First-principles data

formula, system, functional, remark, result
a free-standing (010) film of 6 cation layers cut from polar orthorhombic (Pca21) HfO2, "polar axis c, with 2 × (O replaced by 2 F) on each face per 26 Å² cell", one-shot HSE06 on r²SCAN+rVV10 orbitals and geometries, not checked against measurements, "surface energy (mean of both faces, relative to the crystal and free HF and H2O at 0 K) -1.03 J/m²; energy relative to the bulk monoclinic (P21/c) phase and free HF and H2O at 0 K -209.9 meV per cation; energy of the crystal that it was cut from relative to the bulk monoclinic (P21/c) phase 71.9 meV per cation; energy change from the bare film (per O replaced by 2 F, taking up HF and giving off H2O, negative if favorable) -2.434 eV; change in ionisation energy from the bare film (from the bulk band edge, mean of both faces) -0.17 eV"
"freestanding ZrO2 membrane with (112) faces and 12 cation layers, derived from the tetragonal P42/nmc polymorph", "indexed on a 3.6 × 3.6 × 5.2 Å cell, bare", PBEsol on r²SCAN+rVV10 geometries, not checked against measurements, surface energy (mean of both faces) 1.56 J/m²; energy relative to the bulk monoclinic (P21/c) phase 379.3 meV per cation; energy of the crystal that it was cut from relative to the bulk monoclinic (P21/c) phase 78.7 meV per cation; magnitude of the difference between its faces' vacuum levels 0.00 eV